First-principles data

compound & space group & system & functional & result \\
\hline
SnGeTe$_{3}$ & No. 162 & - & r2SCAN+rVV10 & volumetric mass density 5.982 g/cm3; mean NN distance 2.656 angstrom; cell parameter a 7.163 angstrom; length of lattice vector c 7.173 angstrom; average distance from Ge to its 4 nearest neighbors 2.547 angstrom \\
TlCrOsO$_{6}$(11-20) surface & No. 149 & thickness t = 7.6 Å & r2SCAN meta-GGA & maximum local spin moment 1.720 Bohr magnetons \\